Calculated properties

Formula	System	Theory	Remark	Result
orthorhombic Ni$_{4}$B$_{3}$	-	r²SCAN+rVV10//rev-vdW-DF2	not checked against measurements	Gibbs energy of formation, harmonic approximation, 200 °C -0.309 eV/atom; Gibbs energy of formation, harmonic approximation, 300 °C -0.311 eV/atom; Gibbs energy of formation, harmonic approximation, 400 °C -0.314 eV/atom
amorphous 4:2:3 indium-gallium-zinc oxide	In atom (bonded to 5 O at 2.08 to 2.25 Å), defect-free quenched configuration #5	HSE06 on r²SCAN geometries	such values missed their lab check, which had only other elements; a learned potential made the glass	¹¹⁵In quadrupole coupling C_Q (eQV_zz/h) 353 MHz